Computed values

crystal; system; functional; remark; result
(0001) face of 4H-SiC fully covered with OH, one on each surface Si atom; ordered monolayer of the silanetriol C12H25F3O3Si (O-H* + R-Si(OH)3 → O-Si(OH)2R* + H2O, R = 12,12,12-trifluorododecyl); r²SCAN+rVV10 on rev-vdW-DF2 geometries; "this kind of calculation missed its lab check; on the hexagonally stacked one of this polytype's two terraces; the silanes aren't cross-linked"; surface density that minimises the energy per adsorbed molecule (3.49, 4.07 and 4.88 compared) 4.07 molecules/nm²
reaction SiH3N(CH3)2* → N(CH3)2* + SiH3* on Si-terminated PtSi(011) (axes b < a < c) precovered with 3.8 PF3 per nm²; supercell area of 1.58 nm²; r²SCAN+rVV10//rev-vdW-DF2; "the same calculation in rev-vdW-DF2 missed its lab check on clean surfaces' barriers; the barrier may be far too high, as the path may not begin at the reactant's lowest pose; counts from the reactant's rearranged layer; the top may be too high, as its layer is in a higher form than the reactant's; any barrier to entering the layer is left out"; transition-state energy relative to the gas-phase reactant -0.58 eV